Computed values

Calculations on a lone Co adatom on two epitaxial Re monolayers strained to the in-plane lattice of the underlying Ru(0001) with r²SCAN+rVV10 (remark: the added element's arrangement is assumed) yield a nearest-neighbor Re distance at the lowest-energy site of 2.47 Å, a z_ad − z_top(clean) at the lowest-energy site of 1.93 Å, a Bader charge in the ground-state adsorption site of 0.11 e, an unsigned Hirshfeld spin moment of the adatom in its ground-state adsorption site of 2.04 μB and a hcp-site energy referenced to the fcc site of -0.076 eV.